DFT results

With PBE0-D3(BJ)/SMD//B3LYP-D4, we obtain for the aqueous cleavage of the Si-O bond of Si(OSi(OH)3)2(OH)-OSi(OH)3 (a cluster model of SiO2) by acid hydrolysis with H3O⁺ (3 further explicit waters, etchant at 1 mol/L, associative path) (remark: this method missed its lab check; probably too high, as the hydronium must stay beside the bond) a G(reactant complex) − G(separated reactants) at 25 °C of 19.1 kJ/mol, a Gibbs free energy change at 25 °C from the separated reactants to transition state 1 (Si-O bond-forming step) of 96.8 kJ/mol, a ΔG for forming the first intermediate, an adduct, from the separate reactants at 25 °C of 93.5 kJ/mol, a Gibbs energy ΔG of the 2nd intermediate (addition complex) relative to the infinitely separated reactants at 25 °C of 93.9 kJ/mol, a G(TS3, Si-O breaking + H transfer) − G(separated reactants) at 25 °C of 95.2 kJ/mol and a free energy of the product complex with respect to the isolated reactants at 25 °C of 43.0 kJ/mol.
With ωB97M-V/C-PCM//B3LYP-D4, we obtain for the aqueous cleavage of the Si-O bond of SiF-O at a corner of the cage Si4O6, whose other corners bear H (a cluster model of SiO2) by OH⁻ (3 further explicit waters, etchant at 1 mol/L, associative path) (remark: this method missed its lab check) a G(reactant complex) − G(separated reactants) at 25 °C of 41.2 kJ/mol, a ΔG‡(TS1) vs. separated reactants (Si–O formation + H transfer, 25 °C) of 41.1 kJ/mol, a G_rel of the intermediate (adduct, 25 °C, separated reactants as reference) of -69.6 kJ/mol, a Gibbs free energy of TS2 (Si–O bond cleavage) relative to the separated reactants at 25 °C of -61.3 kJ/mol and a free energy of the product complex with respect to the isolated reactants at 25 °C of -126.2 kJ/mol.